Computed values

| compound | case | theory | remark | result |
|---|---|---|---|---|
| Si(100)-(2×1):H surface (initially one H per dimer atom) with HF added at a coverage of 3.4 nm⁻² | recoil ejection of F from the surface, kick along the outward normal to the F atom, which has 1 F-Si bond to the surface and is outermost, 1.18 nm² cell at 0 K, one trajectory after a recoil of 5.929 eV, the departing fragment being the kicked atoms with any ligands that hung on them, less any that have broken away | r2SCAN molecular dynamics | may be off, as the trajectory didn't conserve energy well | Δz_frag at t = 7.23 fs 0.53 Å; Δz_frag at t = 15.85 fs 1.04 Å; Δz_frag at t = 29.35 fs 1.53 Å; Δz_frag at t = 113.35 fs 2.00 Å |
| α-cristobalite SiO2(101) with 4.9 F per nm², then modified (added HF: 4.9 per nm²) | recoil ejection of H from the surface, kick along the outward normal to the H atom and not to its ligands, which has 1 H-F bond to the surface or its ligands and lies 1.16 Å below the highest atom, 1.63 nm² cell at 0 K, one trajectory after a recoil of 7.445 eV, the departing fragment being the kicked atoms with any ligands that hung on them, less any that have broken away | r2SCAN molecular dynamics | - | Δz_frag at t = 28.71 fs 0.51 Å |
| a-HfO₂ with OH at 6.7 per nm², then fluorine-substituted (F for OH, 1.7 per nm²) | recoil ejection of HfF from the surface, 17.91 eV recoil of HfF as a whole along the outward surface normal, 5 Hf-O bonds to the surface, Hf 3.22 Å below the highest atom, 1.19 nm² cell, 0 K, single trajectory, departing fragment = kicked atoms plus any ligands still attached, minus any atoms that broke away | r2SCAN molecular dynamics | may be off, as the trajectory didn't conserve energy well; a learned potential made the glass | Δz_frag at t = 13.3 fs 0.54 Å; Δz_frag at t = 26.8 fs 1.05 Å; Δz_frag at t = 41.8 fs 1.54 Å; Δz_frag at t = 58.3 fs 2.01 Å; Δz_frag at t = 77.8 fs 2.51 Å; Δz_frag at t = 101.8 fs 3.00 Å |
| H/Si₀.₅Ge₀.₅(100)-(2×1) at a coverage of 1 H per dimer atom | recoil ejection of SiH from the surface, kick 50° from the outward normal at a random open azimuth to the group SiH as a whole, which has 3 Si-Ge bonds to the surface and whose Si lies 1.47 Å below the highest atom, 1.22 nm² cell at 0 K, one trajectory after a recoil of 8.626 eV, the departing fragment being the kicked atoms with any ligands that hung on them, less any that have broken away | r2SCAN molecular dynamics | - | Δz_frag at t = 10.83 fs 0.51 Å; Δz_frag at t = 23.6 fs 1.02 Å; Δz_frag at t = 40.92 fs 1.52 Å; Δz_frag at t = 62.96 fs 2.00 Å; Δz_frag at t = 86.08 fs 2.51 Å; Δz_frag at t = 110.96 fs 3.01 Å |
| initially bare Al(111), then modified (added Cl: 10.9 per nm²) | recoil ejection of AlCl2 from the surface, kick along the outward normal to the group AlCl2 as a whole, which has 2 Al-Cl bonds to the surface and whose Al lies 1.96 Å below the highest atom, 0.83 nm² cell at 0 K, one trajectory after a recoil of 3.154 eV, the departing fragment being the kicked atoms with any ligands that hung on them, less any that have broken away | r2SCAN molecular dynamics | - | Δz_frag at t = 666.4 fs 3.50 Å |
| non-crystalline InGaZnO₄ with OH, rearranged, then with 6.9 bromine per nm² replacing OH | recoil ejection of ZnBr from the surface, kick along the outward normal to the group ZnBr as a whole with ligands that it shared with its neighbours, which has 2 Zn-O, 1 Zn-Br, 1 Br-In and 1 Br-Zn bonds to the surface and whose Zn lies 1.66 Å below the highest atom, 1.16 nm² cell at 0 K, one trajectory after a recoil of 4.775 eV, the departing fragment being the kicked atoms with any ligands that hung on them, less any that have broken away | r2SCAN molecular dynamics | may be off, as the trajectory didn't conserve energy well; a learned potential made the glass | Δz_frag at t = 23.04 fs 0.56 Å; Δz_frag at t = 44.04 fs 1.00 Å; Δz_frag at t = 74.04 fs 1.54 Å; Δz_frag at t = 104.04 fs 2.01 Å; Δz_frag at t = 140.04 fs 2.51 Å; Δz_frag at t = 179.04 fs 3.04 Å |